Calculated properties

We ran PET-OMat-S (machine-learned potential) on neutral Vac_S (site 1 of 4) in Mo3TiS4Se4 (space group #156) (pure-element reservoirs, 36-atom supercell) (remark: doubtful: it includes the strain energy of another functional's geometry) and found that its ΔEf is 3.01 eV.
We ran r²SCAN+D3(BJ)-ATM on neutral S_i in SnHfS4 (space group #12) (pure-element reservoirs, 36-atom supercell) and found that its ΔEf is 0.78 eV.
We ran r²SCAN+SOC on a neutral Cu vacancy in AuCu2GeTe4 (space group I-42m) (32-atom cell, from the pure elements) (remark: doubtful: it includes the strain energy of another functional's geometry) and found that its ΔEf is 0.64 eV.
When neutral Vac_In (next to 4 In and 8 Sc) in In3Sc2 (space group #83) (30-atom supercell, Sc-rich conditions) is calculated with hybrid DFT (HSE06) (remark: doubtful: it includes the strain energy of another functional's geometry), the ΔEf is 1.40 eV.
When neutral Vac_Se (5-fold site) in Sc3Y3MgSe8 (space group #166) (pure-element reservoirs, 30-atom supercell) is calculated with hybrid DFT (HSE06) (remark: doubtful: it includes the strain energy of another functional's geometry), the ΔEf is 4.38 eV.
We ran DFT (r2SCAN) on neutral Li_i in double perovskite IrLa2NaO6 (pure-element reservoirs, 40-atom supercell) and found that its ΔEf is -1.28 eV.
We ran hybrid DFT (HSE06) on neutral Vac_W (site 1 of 2) in CrW2TaN4 (space group #1) (pure-element reservoirs, 32-atom supercell) (remark: doubtful: it includes the strain energy of another functional's geometry) and found that its ΔEf is 1.18 eV.
When a neutral Pt vacancy (site 2 of 2) in Y4RuPt3 (space group P4/mmm) (32-atom cell, from the pure elements) is calculated with r²SCAN+SOC (remark: doubtful: it includes the strain energy of another functional's geometry), the ΔEf is 2.24 eV.
When neutral Vac_Pd (4-fold site) in Pd5S2 (space group #2) (28-atom supercell, S-rich conditions) is calculated with AM05 (remark: doubtful: it includes the strain energy of another functional's geometry), the ΔEf is 0.32 eV.
We ran DFT (PBEsol) on a neutral Te-on-Sb antisite in a sheet of SnBiSbTe4 (28-atom cell, from the pure elements) and found that its ΔEf is 1.00 eV.
When neutral Vac_Cl in a sheet of MoCu2Cl6 (pure-element reservoirs, 36-atom supercell) is calculated with DFT (PBEsol), the ΔEf is 2.05 eV.
When neutral Vac_Ir (site 2 of 3) in ZnIr4Ca2P3 (space group #115) (pure-element reservoirs, 30-atom supercell) is calculated with DFT (PBEsol), the ΔEf is 1.48 eV.
When neutral Ga_Sb (next to 2 Al and 2 Ga) in Al2Ga5As3Sb4 (space group #44) (pure-element reservoirs, 28-atom supercell) is calculated with DFT (LDA) (remark: doubtful: it includes the strain energy of another functional's geometry), the ΔEf is 1.47 eV.
When neutral Vac_Zn in ZnNiCaSr (space group #160) (pure-element reservoirs, 28-atom supercell) is calculated with vdW-DF2 (remark: doubtful: it includes the strain energy of another functional's geometry), the ΔEf is 1.02 eV.
When neutral Vac_Au in ZnAuRh2Ba4 (space group #187) (pure-element reservoirs, 32-atom supercell) is calculated with r²SCAN+SOC, the ΔEf is 1.68 eV.
When a neutral B vacancy in La4B2N5 (space group C2/m) (33-atom cell, from the pure elements) is calculated with SevenNet-l3i5 (machine-learned potential), the ΔEf is 2.61 eV.
We ran DFT (PBEsol) on neutral Al_i in AlAu4Mg2Sr (space group #166) (pure-element reservoirs, 32-atom supercell) and found that its ΔEf is 0.30 eV.
We ran SCAN+rVV10 on neutral Vac_Te in ordered PtSe1.5Te0.5 (space group #10) (pure-element reservoirs, 24-atom supercell) (remark: doubtful: it includes the strain energy of another functional's geometry) and found that its ΔEf is 2.19 eV.
We ran DFT (PBEsol) on neutral Ga_Mn in Ga2PtCo2IrMn2 (space group #115) (pure-element reservoirs, 32-atom supercell) and found that its ΔEf is -0.29 eV.
When a neutral Co-on-Al antisite in Zr2Co2Al (space group P4/mbm) (30-atom cell, from the pure elements) is calculated with r²SCAN+rVV10 (remark: doubtful: it includes the strain energy of another functional's geometry), the ΔEf is 0.53 eV.
When a neutral Sn vacancy in MgSnC2O6 (space group R-3) (40-atom cell, from the pure elements) is calculated with TM (remark: doubtful: it includes the strain energy of another functional's geometry), the ΔEf is 2.66 eV.
We ran r²SCAN+rVV10 on neutral B_i in PbB2ZrO6 (space group #148) (pure-element reservoirs, 30-atom supercell) (remark: doubtful: it includes the strain energy of another functional's geometry) and found that its ΔEf is 3.71 eV.
We ran AM05 on neutral Vac_Pt (4-fold site) in Pt2RbSe3 (space group #166) (pure-element reservoirs, 24-atom supercell) (remark: doubtful: it includes the strain energy of another functional's geometry) and found that its ΔEf is 1.39 eV.
We ran PET-OMAD-S (machine-learned potential) on a neutral Al interstitial in AlF3 (space group Pm-3m) (64-atom cell, Al-rich) and found that its ΔEf is 3.56 eV.
When neutral Vac_K in TaZrK2O6 (space group #225) (pure-element reservoirs, 30-atom supercell) is calculated with DFT (PBEsol), the ΔEf is 4.79 eV.
When neutral Vac_F in NiCaRb2F6 (space group #225) (pure-element reservoirs, 30-atom supercell) is calculated with DFT (PBEsol), the ΔEf is 4.98 eV.
We ran rev-vdW-DF2 on neutral N_i in Cu4PdSb (space group #216) (pure-element reservoirs, 24-atom supercell) (remark: doubtful: it includes the strain energy of another functional's geometry) and found that its ΔEf is 1.84 eV.
When a neutral Rb interstitial in hcp Rb (space group P63/mmc) (36-atom cell, from the pure elements) is calculated with MACE-MPA-0 (machine-learned potential), the ΔEf is 0.58 eV.
When neutral Br_i in CdTlSbBr6 (space group #149) (pure-element reservoirs, 27-atom supercell) is calculated with DFT (r2SCAN), the ΔEf is 0.68 eV.
When neutral Vac_Ta in AlPd5Ta (space group #123) (pure-element reservoirs, 28-atom supercell) is calculated with DFT (PBEsol), the ΔEf is 2.68 eV.
When neutral Vac_Sc in Ru2ScP2 (space group #139) (pure-element reservoirs, 25-atom supercell) is calculated with optB86b-vdW (remark: doubtful: it includes the strain energy of another functional's geometry), the ΔEf is 3.22 eV.
When neutral O_i in CoTi3 (space group #63) (24-atom supercell, Co-rich conditions) is calculated with r²SCAN+rVV10, the ΔEf is -3.90 eV.